When the CH3CH2CH2 adsorbate on an ε-TaN(10-11) slab with N termination is calculated with rev-vdW-DF2, the shortest C–Ta bond length between adsorbate and surface is 2.31 Å, the shortest H–Ta bond length between adsorbate and surface is 2.01 Å, the C–C bond distance in the adsorbate is 1.53 Å and the r(C–H) within the adsorbate is 1.17 Å.

When CH2N surface species on an Al3Ta(110) slab with aluminum termination is calculated with rev-vdW-DF2, the shortest C–Ta bond length between adsorbate and surface is 2.46 Å, the shortest N–Al bond length between adsorbate and surface is 1.88 Å, the shortest N–Ta bond length between adsorbate and surface is 2.34 Å, the r(C–H) within the adsorbate is 1.10 Å and the r(C–N) within the adsorbate is 1.39 Å.